Simulation summary

| crystal | system | functional | remark | result |
|---|---|---|---|---|
| Mo_6 cluster on monolayer WS₂ | lowest form found, unreacted with the surface | HSE06+D3(BJ)//r2SCAN+rVV10 | the same calculation in r2SCAN+rVV10 missed its lab check | energy gain per atom on clustering of isolated adatoms (positive if clustering is favorable) 2.18 eV; E_b = (E_slab + n E_atom − E_cluster/slab)/n 3.23 eV; energy required to break up into separate 4- and 2-atom clusters on the surface 4.32 eV |
| In_4 supported on single-layer h-BN | lowest form found, unreacted with the surface | HSE06+D3(BJ)//r2SCAN+rVV10 | the same calculation in r2SCAN+rVV10 missed its lab check | energy gain per atom on clustering of isolated adatoms (positive if clustering is favorable) 1.06 eV; E_b = (E_slab + n E_atom − E_cluster/slab)/n 1.47 eV; energy required to break up into separate 2- and 2-atom clusters on the surface 1.68 eV |